Simulation summary

1. triclinic Hg7In32MoSe24 in P1: HSE06 calculated band gap 0.00 eV
2. Ag4P2S7 in C2/c: HSE06 calculated band gap 2.89 eV